Calculated properties

Within HSE06+SOC, mobile electrons in AgRhS2 [P21/m] is found to have a Seebeck coefficient at 300 K (doping 1e+18 per cm³) of -510 μV/K, a Seebeck coefficient at 300 K (doping 1e+19 per cm³) of -314 μV/K, a Seebeck coefficient at 300 K (doping 1e+20 per cm³) of -132 μV/K and a Seebeck coefficient at 300 K (doping 1e+21 per cm³) of -38 μV/K.
Within HSE06 hybrid DFT, valence-band holes in zircon-type TbAsO4 is found to have a Seebeck coefficient at 300 K (doping 1e+18 per cm³) of 762 μV/K, a Seebeck coefficient at 300 K (doping 1e+19 per cm³) of 564 μV/K, a Seebeck coefficient at 300 K (doping 1e+20 per cm³) of 368 μV/K and a Seebeck coefficient at 300 K (doping 1e+21 per cm³) of 183 μV/K.
Within HSE06+SOC, mobile electrons in Y2GeTaN5 [Cmc21] is found to have a Seebeck coefficient at 300 K (doping 1e+18 per cm³) of -404 μV/K, a Seebeck coefficient at 300 K (doping 1e+19 per cm³) of -214 μV/K and a Seebeck coefficient at 300 K (doping 1e+20 per cm³) of -70 μV/K.
Holes in AgAlGeO4 [I-4] was studied in r2SCAN+SOC, where its Seebeck coefficient at 300 K (doping 1e+18 per cm³) equals 776 μV/K, its Seebeck coefficient at 300 K (doping 1e+19 per cm³) equals 578 μV/K, its Seebeck coefficient at 300 K (doping 1e+20 per cm³) equals 380 μV/K and its Seebeck coefficient at 300 K (doping 1e+21 per cm³) equals 191 μV/K.
Within r2SCAN+SOC, electrons in Na2Mg(SeO4)2·2H2O [P-1] is found to have a Seebeck coefficient at 300 K (doping 1e+18 per cm³) of -416 μV/K, a Seebeck coefficient at 300 K (doping 1e+19 per cm³) of -224 μV/K and a Seebeck coefficient at 300 K (doping 1e+20 per cm³) of -75 μV/K.
Within r2SCAN+SOC, mobile electrons in GeAsTe3 [P-31m] (remark: The undoped crystal's own electrons and holes change the coefficient by 10 μV/K or more up to 10¹⁸ per cm³ at 600 K and up to 10¹⁹ at 900 K, and the second set's often at heavier doping and lower temperature too. Those values hang on the gap, and on giving electrons and holes the same relaxation time. r2SCAN usually makes a gap too narrow. HSE06 gives these bands a gap of 0.53 eV) is found to have a Seebeck coefficient at 300 K (doping 1e+18 per cm³) of -258 μV/K, a Seebeck coefficient at 300 K (doping 1e+19 per cm³) of -141 μV/K, a Seebeck coefficient at 300 K (doping 1e+20 per cm³) of -64 μV/K and a Seebeck coefficient at 300 K (doping 1e+21 per cm³) of -39 μV/K.
Within r2SCAN+SOC, valence-band holes in PtHg4 [Im-3m] (remark: The undoped crystal's own electrons and holes change the coefficient by 10 μV/K or more up to 10²¹ per cm³ at 300 K, up to 10²¹ at 600 K and up to 10²¹ at 900 K, and the second set's often at heavier doping and lower temperature too. Those values hang on the overlap, and on giving electrons and holes the same relaxation time. HSE06 gives these bands no gap) is found to have a Seebeck coefficient at 300 K (doping 1e+18 per cm³) of 18 μV/K, a Seebeck coefficient at 300 K (doping 1e+19 per cm³) of 18 μV/K, a Seebeck coefficient at 300 K (doping 1e+20 per cm³) of 18 μV/K and a Seebeck coefficient at 300 K (doping 1e+21 per cm³) of 12 μV/K.
Within r2SCAN+SOC, valence-band holes in Nd4O4Se3 [Amm2] is found to have a Seebeck coefficient at 300 K (doping 1e+18 per cm³) of 601 μV/K, a Seebeck coefficient at 300 K (doping 1e+19 per cm³) of 408 μV/K, a Seebeck coefficient at 300 K (doping 1e+20 per cm³) of 244 μV/K and a Seebeck coefficient at 300 K (doping 1e+21 per cm³) of 88 μV/K.
Within r2SCAN+SOC, electrons in InAl3As4 [P-43m] is found to have a Seebeck coefficient at 300 K (doping 1e+18 per cm³) of -480 μV/K, a Seebeck coefficient at 300 K (doping 1e+19 per cm³) of -286 μV/K, a Seebeck coefficient at 300 K (doping 1e+20 per cm³) of -127 μV/K and a Seebeck coefficient at 300 K (doping 1e+21 per cm³) of -40 μV/K.
Mobile electrons in H-LaBO3 [P21/m] was studied in HSE06+SOC, where its Seebeck coefficient at 300 K (doping 1e+18 per cm³) equals -630 μV/K, its Seebeck coefficient at 300 K (doping 1e+19 per cm³) equals -432 μV/K, its Seebeck coefficient at 300 K (doping 1e+20 per cm³) equals -238 μV/K and its Seebeck coefficient at 300 K (doping 1e+21 per cm³) equals -70 μV/K.
Within HSE06+SOC, mobile electrons in Ba4Nb2TeO12 [R3m] is found to have a Seebeck coefficient at 300 K (doping 1e+18 per cm³) of -586 μV/K, a Seebeck coefficient at 300 K (doping 1e+19 per cm³) of -390 μV/K, a Seebeck coefficient at 300 K (doping 1e+20 per cm³) of -214 μV/K and a Seebeck coefficient at 300 K (doping 1e+21 per cm³) of -128 μV/K.
Electrons in CdIn2GeN4 [I-42m] was studied in r2SCAN+SOC (remark: The undoped crystal's own electrons and holes change the coefficient by 10 μV/K or more up to 10¹⁸ per cm³ at 600 K and up to 10¹⁸ at 900 K, and the second set's often at heavier doping and lower temperature too. Those values hang on the gap, and on giving electrons and holes the same relaxation time. r2SCAN usually makes a gap too narrow. HSE06 gives these bands a gap of 1.16 eV), where its Seebeck coefficient at 300 K (doping 1e+18 per cm³) equals -168 μV/K and its Seebeck coefficient at 300 K (doping 1e+19 per cm³) equals -55 μV/K.
Within r2SCAN+SOC, holes in Li2AlO(BO3) [P21/c] (remark: The holes are so heavy that they may hop rather than move in bands, which the calculation assumes) is found to have a Seebeck coefficient at 300 K (doping 1e+18 per cm³) of 787 μV/K, a Seebeck coefficient at 300 K (doping 1e+19 per cm³) of 589 μV/K, a Seebeck coefficient at 300 K (doping 1e+20 per cm³) of 390 μV/K and a Seebeck coefficient at 300 K (doping 1e+21 per cm³) of 189 μV/K.
Within r2SCAN+SOC, electrons in Cs2GeF6 [Fm-3m] is found to have a Seebeck coefficient at 300 K (doping 1e+18 per cm³) of -427 μV/K, a Seebeck coefficient at 300 K (doping 1e+19 per cm³) of -235 μV/K and a Seebeck coefficient at 300 K (doping 1e+20 per cm³) of -81 μV/K.
Valence-band holes in MgSb4Se7 [C2/m] was studied in r2SCAN+SOC (remark: The undoped crystal's own electrons and holes change the coefficient by 10 μV/K or more up to 10¹⁸ per cm³ at 600 K and up to 10¹⁹ at 900 K, and the second set's often at heavier doping and lower temperature too. Those values, of which some even have their sign reversed, hang on the gap, and on giving electrons and holes the same relaxation time. r2SCAN usually makes a gap too narrow. HSE06 gives these bands a gap of 0.58 eV), where its Seebeck coefficient at 300 K (doping 1e+18 per cm³) equals 507 μV/K, its Seebeck coefficient at 300 K (doping 1e+19 per cm³) equals 330 μV/K, its Seebeck coefficient at 300 K (doping 1e+20 per cm³) equals 195 μV/K and its Seebeck coefficient at 300 K (doping 1e+21 per cm³) equals 66 μV/K.
Mobile electrons in AgOCN [P21/m] was studied in HSE06+SOC, where its Seebeck coefficient at 300 K (doping 1e+18 per cm³) equals -585 μV/K, its Seebeck coefficient at 300 K (doping 1e+19 per cm³) equals -388 μV/K, its Seebeck coefficient at 300 K (doping 1e+20 per cm³) equals -203 μV/K and its Seebeck coefficient at 300 K (doping 1e+21 per cm³) equals -79 μV/K.
Within r2SCAN+SOC, mobile electrons in HgBeS2 [I-42d] is found to have a Seebeck coefficient at 300 K (doping 1e+18 per cm³) of -318 μV/K, a Seebeck coefficient at 300 K (doping 1e+19 per cm³) of -140 μV/K and a Seebeck coefficient at 300 K (doping 1e+20 per cm³) of -40 μV/K.
Within HSE06+SOC, valence-band holes in orthorhombic CsAgCl2 is found to have a Seebeck coefficient at 300 K (doping 1e+18 per cm³) of 673 μV/K, a Seebeck coefficient at 300 K (doping 1e+19 per cm³) of 474 μV/K, a Seebeck coefficient at 300 K (doping 1e+20 per cm³) of 276 μV/K and a Seebeck coefficient at 300 K (doping 1e+21 per cm³) of 87 μV/K.
Within r2SCAN+SOC, electrons in Y2Ti2O7 [C2/m] (remark: The electrons are so heavy that they may hop rather than move in bands, which the calculation assumes) is found to have a Seebeck coefficient at 300 K (doping 1e+18 per cm³) of -814 μV/K, a Seebeck coefficient at 300 K (doping 1e+19 per cm³) of -616 μV/K, a Seebeck coefficient at 300 K (doping 1e+20 per cm³) of -417 μV/K and a Seebeck coefficient at 300 K (doping 1e+21 per cm³) of -222 μV/K.
Valence-band holes in AuIrSe2 [R-3m] was studied in r2SCAN+SOC (remark: The undoped crystal's own electrons and holes change the coefficient by 10 μV/K or more up to 10¹⁸ per cm³ at 600 K and up to 10¹⁹ at 900 K, and the second set's often at heavier doping and lower temperature too. Those values, of which some even have their sign reversed, hang on the gap, and on giving electrons and holes the same relaxation time. r2SCAN usually makes a gap too narrow. HSE06 gives these bands a gap of 1.40 eV), where its Seebeck coefficient at 300 K (doping 1e+18 per cm³) equals 627 μV/K, its Seebeck coefficient at 300 K (doping 1e+19 per cm³) equals 429 μV/K, its Seebeck coefficient at 300 K (doping 1e+20 per cm³) equals 231 μV/K and its Seebeck coefficient at 300 K (doping 1e+21 per cm³) equals 59 μV/K.
Within r2SCAN+SOC, mobile electrons in Hf2TiPt4Sb4 [I-42m] (remark: The undoped crystal's own electrons and holes change the coefficient by 10 μV/K or more up to 10¹⁸ per cm³ at 900 K, and the second set's often at heavier doping and lower temperature too. Those values hang on the gap, and on giving electrons and holes the same relaxation time. HSE06 gives these bands a gap of 1.19 eV) is found to have a Seebeck coefficient at 300 K (doping 1e+18 per cm³) of -387 μV/K, a Seebeck coefficient at 300 K (doping 1e+19 per cm³) of -200 μV/K, a Seebeck coefficient at 300 K (doping 1e+20 per cm³) of -95 μV/K and a Seebeck coefficient at 300 K (doping 1e+21 per cm³) of -83 μV/K.
Within r2SCAN+SOC, mobile electrons in PrAgSn [P63mc] (remark: The undoped crystal's own electrons and holes change the coefficient by 10 μV/K or more up to 10²¹ per cm³ at 300 K, up to 10²¹ at 600 K and up to 10²¹ at 900 K, and the second set's often at heavier doping and lower temperature too. Those values hang on the overlap, and on giving electrons and holes the same relaxation time. r2SCAN can close a real gap. In the DFT code and without spin-orbit coupling, HSE06 gives these bands no gap) is found to have a Seebeck coefficient at 300 K (doping 1e+18 per cm³) of -21 μV/K, a Seebeck coefficient at 300 K (doping 1e+19 per cm³) of -21 μV/K, a Seebeck coefficient at 300 K (doping 1e+20 per cm³) of -22 μV/K and a Seebeck coefficient at 300 K (doping 1e+21 per cm³) of -24 μV/K.
Mobile electrons in Zr3TiO8 [I-42m] was studied in HSE06+SOC, where its Seebeck coefficient at 300 K (doping 1e+18 per cm³) equals -718 μV/K, its Seebeck coefficient at 300 K (doping 1e+19 per cm³) equals -520 μV/K, its Seebeck coefficient at 300 K (doping 1e+20 per cm³) equals -322 μV/K and its Seebeck coefficient at 300 K (doping 1e+21 per cm³) equals -137 μV/K.
Within r2SCAN+SOC, valence-band holes in y-Y2Si2O7 (remark: The holes are so heavy that they may hop rather than move in bands, which the calculation assumes) is found to have a Seebeck coefficient at 300 K (doping 1e+18 per cm³) of 726 μV/K, a Seebeck coefficient at 300 K (doping 1e+19 per cm³) of 528 μV/K, a Seebeck coefficient at 300 K (doping 1e+20 per cm³) of 331 μV/K and a Seebeck coefficient at 300 K (doping 1e+21 per cm³) of 142 μV/K.